First-principles data

Task: estimate the DFT-PBEsol result for Zn4Se2STe (I-42m).
Answer: elastic modulus C33 87.31 GPa, elastic modulus C44 39.85 GPa, highest Γ-point phonon frequency of the simulation cell 296.2 1/cm, energy relative to the composition-weighted average of Zn4Se3Te and Zn4S3Te in their I-42m forms -2.644 meV per atom, νH 0.304 and polycrystalline P-wave velocity 4.397 km/s

Q: What does DFT-PBEsol give for HgMg2O3 (I4/mmm)?
A: The elastic modulus C33 is 177.5 GPa, the elastic modulus C44 is 54.64 GPa, the νH is 0.343, the polycrystalline P-wave velocity is 5.439 km/s, the transverse elastic wave velocity in the polycrystal is 2.659 km/s and the θD^el is 393.9 K.

Q: What does rVV10 give for Pb2BaI6 (R-3m)?
A: The elastic modulus C33 is 20.19 GPa, the elastic modulus C44 is 8.17 GPa and the νH is 0.319.

Task: estimate the DFT-PBEsol result for Ga2PtRhTi2 (P-6m2).
Answer: elastic modulus C33 240.2 GPa, elastic modulus C44 25.78 GPa, polarization-averaged intraband plasma energy 4.811 eV, ab-plane unscreened plasma frequency 3.789 eV, intraband plasma energy for polarisation parallel to the c axis 6.381 eV and mean ρ0 × λ over crystal directions 10.48 10⁻¹⁶ Ω m²

Task: estimate the DFT-PBEsol result for Ga5PdSc3 (P-62m).
Answer: elastic modulus C33 181.0 GPa, elastic modulus C44 87.67 GPa, νH 0.232, polycrystalline P-wave velocity 5.590 km/s, transverse elastic wave velocity in the polycrystal 3.302 km/s and θD^el 423.5 K

Task: estimate the SOGGA result for ScTi2InC (P4/mmm).
Answer: elastic modulus C33 293.1 GPa, elastic modulus C44 88.73 GPa, νH 0.203, polycrystalline P-wave velocity 7.035 km/s, transverse elastic wave velocity in the polycrystal 4.296 km/s and θD^el 563.1 K

Task: estimate the DFT-PBEsol result for YGaO3 (R32).
Answer: elastic modulus C33 216.3 GPa, elastic modulus C44 59.98 GPa, νH 0.335, polycrystalline P-wave velocity 6.722 km/s, transverse elastic wave velocity in the polycrystal 3.349 km/s and θD^el 489.1 K

Q: What does DFT-HSE06 give for WPdP2 (P6_3/mmc)?
A: The elastic modulus C33 is 320.9 GPa, the elastic modulus C44 is 105.5 GPa, the νH is 0.315, the polycrystalline P-wave velocity is 5.629 km/s, the transverse elastic wave velocity in the polycrystal is 2.925 km/s and the θD^el is 396.2 K.

Q: What does DFT-PBEsol give for Zn2Y3Si (P4/mmm)?
A: The elastic modulus C33 is 105.2 GPa, the elastic modulus C44 is 41.78 GPa, the νH is 0.316, the polycrystalline P-wave velocity is 4.524 km/s, the transverse elastic wave velocity in the polycrystal is 2.345 km/s and the θD^el is 281.2 K.

Q: What does DFT-PBEsol give for Zn5MoSc2 (I4mm)?
A: The elastic modulus C33 is 140.8 GPa, the elastic modulus C44 is 66.00 GPa and the νH is 0.378.

Task: estimate the DFT-PBEsol result for NbRb3Se3Te (R3m).
Answer: elastic modulus C33 27.70 GPa, elastic modulus C44 12.05 GPa, νH 0.313, polycrystalline P-wave velocity 2.367 km/s, transverse elastic wave velocity in the polycrystal 1.235 km/s and θD^el 124.5 K

Q: What does DFT-PBEsol give for TiBa2S2Se2 (I4/mmm)?
A: The elastic modulus C33 is 103.3 GPa, the elastic modulus C44 is 18.55 GPa, the νH is 0.288, the polycrystalline P-wave velocity is 4.396 km/s, the transverse elastic wave velocity in the polycrystal is 2.397 km/s and the θD^el is 269.5 K.

Task: estimate the DFT-r2SCAN result for PdZr8 (I4/mmm).
Answer: elastic modulus C33 130.7 GPa, elastic modulus C44 29.86 GPa, νH 0.411, polycrystalline P-wave velocity 4.192 km/s, transverse elastic wave velocity in the polycrystal 1.630 km/s and θD^el 196.8 K

Task: estimate the DFT-PBEsol result for GaPd2La (P6_3/mmc).
Answer: elastic modulus C33 119.5 GPa, elastic modulus C44 29.92 GPa, νH 0.343, polycrystalline P-wave velocity 4.040 km/s, transverse elastic wave velocity in the polycrystal 1.976 km/s and θD^el 243.8 K

Q: What does DFT-PBEsol give for SnNi6Nb (P4/mmm)?
A: The elastic modulus C33 is 288.7 GPa, the elastic modulus C44 is 107.6 GPa, the νH is 0.307, the polycrystalline P-wave velocity is 5.863 km/s, the transverse elastic wave velocity in the polycrystal is 3.092 km/s and the θD^el is 447.4 K.

Task: estimate the DFT-PBEsol result for RbGeSbBr6 (P312).
Answer: elastic modulus C33 9.39 GPa, elastic modulus C44 5.11 GPa, νH 0.344, polycrystalline P-wave velocity 2.099 km/s, transverse elastic wave velocity in the polycrystal 1.023 km/s and θD^el 102.2 K

Task: estimate the DFT-PBEsol result for C2NbMo3 (P-3m1).
Answer: elastic modulus C33 479.8 GPa, elastic modulus C44 133.5 GPa, highest Γ-point phonon frequency of the simulation cell 687.4 1/cm, energy relative to the composition-weighted average of CMo2 and CNb2 in their P-3m1 forms -29.81 meV per atom, νH 0.264 and polycrystalline P-wave velocity 7.348 km/s

Q: What does DFT-PBEsol give for Ti2VC2Si (P63mc)?
A: The elastic modulus C33 is 378.1 GPa, the elastic modulus C44 is 177.9 GPa, the νH is 0.234, the polycrystalline P-wave velocity is 8.966 km/s, the transverse elastic wave velocity in the polycrystal is 5.283 km/s and the θD^el is 779.5 K.

Q: What does DFT-PBEsol give for AuY3Mg3Si2 (P-62m)?
A: The elastic modulus C33 is 121.3 GPa, the elastic modulus C44 is 74.92 GPa, the νH is 0.221, the polycrystalline P-wave velocity is 5.403 km/s, the transverse elastic wave velocity in the polycrystal is 3.233 km/s and the θD^el is 385.4 K.

Q: What does DFT-PBEsol give for LaSc2NSe2 (P-3m1)?
A: The elastic modulus C33 is 196.2 GPa, the elastic modulus C44 is 80.59 GPa, the νH is 0.260, the polycrystalline P-wave velocity is 5.569 km/s, the transverse elastic wave velocity in the polycrystal is 3.170 km/s and the θD^el is 397.6 K.

Q: What does SOGGA give for CuPd3 (P6_3/mmc)?
A: The elastic modulus C33 is 318.6 GPa, the elastic modulus C44 is 40.27 GPa, the νH is 0.373, the polycrystalline P-wave velocity is 4.887 km/s, the transverse elastic wave velocity in the polycrystal is 2.201 km/s and the θD^el is 309.1 K.

Task: estimate the DFT-PBEsol result for yttrium scandate (R3c).
Answer: elastic modulus C33 187.3 GPa, elastic modulus C44 75.82 GPa, νH 0.294, polycrystalline P-wave velocity 7.322 km/s, transverse elastic wave velocity in the polycrystal 3.952 km/s and θD^el 563.4 K

Q: What does DFT-PBEsol give for Al3PdSr (I4mm)?
A: The elastic modulus C33 is 119.8 GPa, the elastic modulus C44 is 42.03 GPa, the polarization-averaged intraband plasma energy is 5.436 eV, the ab-plane unscreened plasma frequency is 5.494 eV, the intraband plasma energy for polarisation parallel to the c axis is 5.320 eV and the mean ρ0 × λ over crystal directions is 12.35 10⁻¹⁶ Ω m².

Q: What does DFT-PBEsol give for Ti4CSb2P (P-3m1)?
A: The elastic modulus C33 is 222.0 GPa, the elastic modulus C44 is 115.1 GPa and the νH is 0.344.